DFT results

With RPBE//r²SCAN+rVV10, we obtain for the reaction Ga(CH3)2* → GaCH3* + CH3* (decomposition of an adsorbed fragment; the group's CH3 moves to a surface In atom that is bonded to its site, and its Ga atom bonds to a surface P atom that is two bonds from its site) at two bonded surface atoms (In-CH3 and P-Ga(CH3)2) on otherwise clean InP(110) (1.47 nm² cell) (remark: r2SCAN+rVV10 missed its lab check on barriers) an activation energy Ea of 0.81 eV and a backward reaction barrier of 0.34 eV.
Calculations on the acid ionization [Zr(C4H3O6)(OH)(H2O)3](aq) ⇌ H⁺(aq) + [Zr(C4H3O6)(OH)2(H2O)2]⁻(aq) (ligand, in any protonation state: L-tartrate) with LC-ωPBE-D3(BJ)/SMD//B3LYP-D4 with no outer waters and a literature proton hydration energy (remark: the same calculation in ωB97M-V/SMD missed its lab check; the method's mean absolute error on like measurements is 4.1 log units) yield an acid ionization constant (pK_a) at 25 °C of 8.3.
Calculations on the band of the antisymmetric deformation of CH3 bonded to Si (6 modes per cell) at the reacting site before the step O-SiMe3* + InMe3 → O-InMe2* + SiMe4 (earlier: SiMe3(NMe2) binds at O-H and loses NMe2 as HNMe2) on (101)-oriented alpha-cristobalite SiO2 with 4.9 Q3 Si-OH surface sites per nm² (1.6 nm² surface cell) with r²SCAN+rVV10 (remark: such values missed their lab check in r2SCAN+rVV10) yield a lower end of the band's harmonic frequency range of 1434 cm^-1, a position of the band's highest-lying mode in the harmonic approximation of 1465 cm^-1, a harmonic wavenumber for polarization perpendicular to the surface of 1460 cm^-1 and a harmonic vibrational frequency (E ∥ surface) of 1449 cm^-1.
With r²SCAN+rVV10, we obtain for the band of the symmetric Si-Cl stretch of Cl bonded to Si (mixed with the skeletal bend at Si bonded to C, two Cl and N; one mode per cell) at the reacting site after the step N-H* + Si(nPr)Cl3 → N-Si(nPr)Cl2* + HCl on (0001) face of beta-Si3N4 carrying 6.0 NH2 sites and 6.0 NH sites per nm² (1.5 nm² surface cell) (remark: not checked against measurements; the product may have lower forms; less sure, as it couples to atoms that were held) an absolute IR intensity A per cell (E-field perpendicular to the surface) of 12 km/mol.
With r²SCAN+rVV10, we obtain for the reaction Ge-Se + NH3 → Ge-NH2 + H-Se of one molecule with one Ge-Se bond in non-crystalline GeSe (at one 2.4 Å bond picked as typical, with the attacked Ge bonded to 2 Se and 2 Ge, and the leaving Se to 2 Ge at an angle of 94° to the bond, in the product) (remark: a learned potential made the glass; other bonds change too) a net Bader charge of the germanium atom under attack of 0.68 e, a Bader charge of the leaving selenium of -0.32 e, a QTAIM charge of the molecule's N atom of -1.35 e and an AIM charge on the hydrogen atom being transferred of -0.06 e.
With r²SCAN, we obtain for a calcium-for-hafnium substitution adjacent to a missing oxygen atom (CaHf–VO) in monoclinic hafnium(IV) oxide (at the O site with 3 Hf neighbors (average distance 2.08 Å), spin moment 1 μB in the -1 charge state and 0 μB in the -2 charge state, with the -2 charge state in a metastable structure) (remark: such barriers missed their lab check, and real ones can be far lower) a classical electron capture barrier at charge -1 from the configuration coordinate diagram of 0.06 eV and a Marcus activation energy for electron capture by the defect in charge state -1 of 0.06 eV.
With HSE06 on r²SCAN+rVV10 geometries, we obtain for tetragonal (P42/nmc) ZrO2 with Ca on 6.25% of the cation sites and compensating vacancies on 3.12% of the O sites (clamped to the polar phase's (001) plane at 0% biaxial strain, in its own lowest orientation, one quasi-random Zr30Ca2O62 cell) (remark: not checked against measurements; the tetragonal cell is distorted, and is tetragonal only on average) a computed band gap Eg (counting any defect levels) of 5.52 eV.
With r²SCAN, we obtain for an aluminum-for-titanium substitution (AlTi) in titanium monosilicide [Pnma, no. 62] (chemical-potential range limited by precipitation of the pure elements or by vacancies forming spontaneously, without other compounds as competing phases) (remark: not checked against measurements) an Al impurity formation energy in the Ti-rich limit, referenced to bulk Al of 2.91 eV and an Al impurity formation energy in the Si-rich limit, referenced to bulk Al of 1.30 eV.
With r²SCAN+rVV10, we obtain for the band of the rock of CH3 bonded to Si (mixed with the rock of CH3 bonded to Ru and Si; one mode per cell) at the reacting site after the step SiHMe3 → SiMe3* + H* on bare Ru(0001) surface (1.0 nm² surface cell) (remark: such values missed their lab check in r2SCAN+rVV10; the product may have lower forms) a band position (harmonic approximation) of 822 cm^-1 and a harmonic wavenumber with deuterium substituted for hydrogen of 659 cm^-1.
Calculations on an SnS-type monolayer of GeS (at +2% strain along the armchair axis with the other axis held, in a form that is relaxed from a start with the two planes slid opposite ways, and the metals close together between the chalcogens, on the polar form's lattice) with LDA (remark: not checked against measurements) yield an E − E_polar of 88.69 meV per 4-atom cell.
Calculations on *CH2N(CH2)CH2 → *CH2N(CH)CH2 + *H over Pt(111) with RPBE//rev-vdW-DF2 (remark: not checked against measurements) yield a reaction energy relative to isolated adsorbed species, without coadsorbate interactions of 1.04 eV.
Calculations on the cleavage of the Hf–O bond of the hafnium silicate cluster model HfF3-OSi(OH)3 by HF2⁻ in water (3 extra explicit H2O, [etchant] = 1 M, incoming ligand coordinates to the metal first) with ωB97M-V/SMD//B3LYP-D4 (remark: this method missed its lab check; the metal has fewer neighbors than in many solids, so may react far more easily than its film; the metal may hold too few waters; ωB97M-V's barriers on metals are below measured ones; forms with a further bridge, which can be much lower, were left out) yield a gas-phase electronic energy term in the Gibbs free energy barrier ΔG‡ at 25 °C of 117.2 kJ/mol, a continuum solvation contribution to ΔG‡ at 25 °C of -82.2 kJ/mol, a ZPE correction to the activation free energy at 25 °C of -0.2 kJ/mol, a thermal enthalpy contribution to the Gibbs free energy of activation at 25 °C of -2.6 kJ/mol and an entropic contribution (−TΔS‡) to the Gibbs free energy of activation at 25 °C of 5.5 kJ/mol.
With LAK on r²SCAN geometries, we obtain for an In atom (neighbours O at 2.04, 2.09, 2.11, 2.13 and 2.24 Å; nearest metal Ga at 2.90 Å; 3.34 Å from the defect) at an O vacancy with one H 3.9 Å away (charge 0; as H on metal; the missing O was bonded to 1 In and 2 Ga; the metals nearest to the vacant site are Ga at 1.8 Å, In at 1.8 Å, Ga at 2.3 Å, In at 3.3 Å and Ga at 3.5 Å) in amorphous ternary oxide containing indium and gallium in a mole ratio of 1 to 5 (remark: not checked against measurements; a learned potential made the glass; the isotropic part lacks core polarization; this form is never the stable one in HSE06) an a_iso(¹¹⁵In) of -42.1 MHz, a principal value of A(¹¹⁵In) with the smallest magnitude of -41.2 MHz, a second-strongest principal hyperfine coupling to the indium-115 nucleus of -41.7 MHz and a strongest principal hyperfine coupling to the indium-115 nucleus of -43.5 MHz.
With rev-vdW-DF2, we obtain for I in place of one Si atom 4.5 Å below the Mo/Si-terminated tetragonal MoSi2(110) surface an I height above the topmost atoms of the clean surface of -4.49 Å, an off-site relaxation distance of iodine of 0.06 Å, a nearest-neighbor I–Mo distance of 2.64 Å, a nearest-neighbor I–Si distance of 2.75 Å, an atoms-in-molecules (AIM) charge of iodine of -0.29 e and a maximum host-atom displacement of 0.25 Å.
Calculations on the conversion of adsorbed Hf(NH2)F and adsorbed hydrogen into adsorbed Hf(NH2) and adsorbed HF on Hf/N-terminated HfN(100) with harmonic transition-state theory on r²SCAN+rVV10//rev-vdW-DF2 (remark: the same calculation in rev-vdW-DF2 missed its lab check on barriers; freeing the products takes more than this barrier; the path's real top is probably higher; only an estimate, as no saddle converged; a reactant or product has no intact minimum) yield a log10 of the site-normalized forward rate constant in s⁻¹ at unit coverages, 200 °C of -21.2, a log10 of the site-normalized forward rate constant in s⁻¹ at unit coverages, 300 °C of -14.9 and a log10 of the site-normalized forward rate constant in s⁻¹ at unit coverages, 400 °C of -10.6.
Calculations on the O atom (of those within 4 Å) whose 1s level changes most at an O vacancy holding one H (charge -1; with two electrons trapped on metals) in amorphous ternary oxide containing indium and gallium in a mole ratio of 1 to 1 with HSE06 ΔSCF on r²SCAN geometries (remark: not checked against measurements; a learned potential made the glass; some sites may ionize in a larger cell; some sites aren't minima in HSE06; some sites include a lasting rearrangement of the glass; most sites are probably less stable than at charge +1) yield a 1σ scatter in ΔEB(O 1s) over 33 sites of 0.60 eV.